Computed values

We ran r2SCAN+rVV10 on an yttrium-for-indium substitution in Bi2Te3-type In2Te3 (1 out of 14) (remark: doubtful: the cells may differ in a second way, such as a distortion that only some of them made, so their differences needn't come from the stated change) and found that its density of states within about 0.4 eV of the Fermi energy is 0.161 states/eV per atom. When a neutral Cu vacancy in BaCuO6I in P312 (54-atom cell) is calculated with r2SCAN+rVV10, the calculated maximum gap around the Fermi energy is 0.391 eV and the calculated occupied-unoccupied gap is 0.000 eV. When In3Al3P4Sb2 in P1, triclinic is calculated with DFT-HSE06, the calculated maximum gap around the Fermi energy is 0.730 eV and the calculated occupied-unoccupied gap is 0.730 eV. When Ba3MnSb2O6 in P-3m1, trigonal is calculated with DFT-PBEsol, the formation energy is -1.97 eV atom⁻¹.